| Formula | Case | Theory | Remark | Thermochemical threshold E<sub>th</sub>(0 K) [eV] |
|---|---|---|---|---|
| dissociation of an isolated SiFBr<sub>2</sub>I molecule into SiBr<sub>2</sub>I and F⁻ upon capture of a free electron | - | PBE0-D3(BJ)//ωB97X-D3(BJ) | not checked against measurements | 2.81 |
| gas-phase dissociative ionization e⁻ + SiMe3(O2CH) → SiMe3 + O2CH⁺ (rearranged) + 2 e⁻ | - | B2GP-PLYP-D3(BJ)//ωB97X-D3(BJ) | not checked against measurements | 12.86 |
| process e⁻ + Co(PF<sub>3</sub>)<sub>3</sub> → Co(PF<sub>3</sub>)<sub>2</sub>⁻ + PF<sub>3</sub> (DEA, gas phase) | - | ωB97M-V//ωB97X-D3(BJ) | not checked against measurements; the double hybrid and the other functionals disagree; a ground state's spin is unsure; spin-contaminated | 0.33 |
| gas-phase dissociative ionization e⁻ + MoMeF → MoMe⁺ + F + 2 e⁻ | - | B2GP-PLYP-D3(BJ)//ωB97X-D3(BJ) | not checked against measurements | 12.42 |
| H⁻ + RuH(CO)<sub>4</sub>⁺ ion-pair channel of gas-phase RuH<sub>2</sub>(CO)<sub>4</sub> under electron impact | - | PBE0-D3(BJ)//ωB97X-D3(BJ) | not checked against measurements | 9.36 |
| the gas-phase ion-pair formation e⁻ + IrH(PF3) → Ir(PF3)⁺ + H⁻ + e⁻ | - | B2GP-PLYP-D3(BJ)//ωB97X-D3(BJ) | not checked against measurements; includes a large, rough spin-orbit shift | 10.65 |
| gas-phase electron-impact dissociative ionization FeF + e⁻ → F⁺ + Fe + 2e⁻ | - | B2GP-PLYP-D3(BJ)//ωB97X-D3(BJ) | not checked against measurements; a ground state's spin is unsure | 21.96 |
| the gas-phase ion-pair formation e⁻ + CF3CH2CH3 → CF3CH2CH2⁺ + H⁻ + e⁻ | parent molecule: 1,1,1-trifluoropropane | r2SCAN-D4//ωB97X-D3(BJ) | not checked against measurements | 12.36 |
| the gas-phase ion-pair formation e⁻ + PbO → Pb⁺ + O⁻ + e⁻ | - | B2GP-PLYP-D3(BJ)//ωB97X-D3(BJ) | not checked against measurements | 9.81 |
| gas-phase dissociative ionization e⁻ + Mo(NtBu)2(NH2)2 → Mo(NtBu)2(NH2)⁺ + NH2 + 2 e⁻ | - | r2SCAN-D4//ωB97X-D3(BJ) | not checked against measurements | 10.03 |
| gas-phase reaction e + MoH<sub>2</sub>F<sub>4</sub> → MoH<sub>2</sub>F<sub>3</sub> + F⁺ + 2e | - | PBE0-D3(BJ)//ωB97X-D3(BJ) | not checked against measurements | 20.99 |
| the gas-phase dissociative electron attachment e⁻ + PbF → Pb⁻ + F | - | B2GP-PLYP-D3(BJ)//ωB97X-D3(BJ) | not checked against measurements | 3.67 |
| gas-phase reaction e + InF(OH) → In(OH) + F⁺ + 2e | - | PBE0-D3(BJ)//ωB97X-D3(BJ) | not checked against measurements | 20.26 |
| gas-phase dissociative ionization e⁻ + PCl2(NEtMe) → PCl2⁺ + NEtMe + 2 e⁻ | - | CCSD(T)//ωB97X-D3(BJ) | not checked against measurements | 11.73 |
| reaction Ca(OH)(g) + e⁻ → Ca(g) + OH⁺(g) + 2e⁻ | - | B2GP-PLYP-D3(BJ)//ωB97X-D3(BJ) | not checked against measurements | 16.92 |
| gas-phase ion-pair formation e⁻ + tBu-dad → (CH3)3CNCH⁺ + (CH3)3CNCH⁻ + e⁻ | parent molecule: 1,4-di-tert-butyl-1,4-diazabutadiene | r2SCAN-D4//ωB97X-D3(BJ) | not checked against measurements | 9.26 |
| gas-phase electron-impact dissociative ionization Sn(allyl) + e⁻ → Sn⁺ + allyl + 2e⁻ | - | B2GP-PLYP-D3(BJ)//ωB97X-D3(BJ) | not checked against measurements | 9.17 |
| the gas-phase dissociative ionization e⁻ + tBuNH2 → CH3C(CH2)(CH3)NH2 + H⁺ + 2 e⁻ | parent molecule: tert-butylamine | r2SCAN-D4//ωB97X-D3(BJ) | - | 17.67 |
| the gas-phase dissociative electron attachment e⁻ + SbH2(vinyl) → SbH2⁻ + C2H3 | - | r2SCAN-D4//ωB97X-D3(BJ) | not checked against measurements | 1.23 |
| dissociative electron capture by gaseous CHF<sub>2</sub>Br to give CF<sub>2</sub>Br⁻ and atomic hydrogen | - | PBE0-D3(BJ)//ωB97X-D3(BJ) | not checked against measurements | 2.03 |
| electron-impact ion-pair formation of C⁺ and I⁻ from gas-phase CI | - | r2SCAN-D4//ωB97X-D3(BJ) | not checked against measurements | 11.55 |
| dissociative electron attachment to gas-phase Ni(CO)<sub>3</sub>(THF) yielding Ni(CO)<sub>3</sub>⁻ and tetrahydrofuran | thf: tetrahydrofuran | B2GP-PLYP-D3(BJ)//ωB97X-D3(BJ) | not checked against measurements; spin-contaminated | -0.10 |
| the gas-phase dissociative electron attachment e⁻ + TeHMe → TeMe⁻ + H | - | B2GP-PLYP-D3(BJ)//ωB97X-D3(BJ) | not checked against measurements | 0.99 |
| the gas-phase dissociative electron attachment e⁻ + RuBr(CO)3 → RuBr(CO)2⁻ + CO | - | B2GP-PLYP-D3(BJ)//ωB97X-D3(BJ) | not checked against measurements | -1.86 |